First-principles data

formula	case	theory	remark	core-level Rh 3d5/2 binding energy (from the Fermi level, calibrated to one measured line) [eV]	core-level Rh 3d5/2 binding-energy shift (relative to the substrate's own line) [eV]
clean (111) surface of rhodium	surface Rh atom (bonded to H and 9 Rh, and to B of the adsorbate; 0.1 Å above the adsorbate-free surface's top heavy atom; one of 2 alike) beside reacted B2H6 (split into B2H5 (on Rh) and H (on Rh)), adsorbate coverage of 1.01 per nm²	PBEsol ΔSCF on r²SCAN+rVV10 geometries	its lab check passed, but had no case like this; other products may be lower	307.26	0.04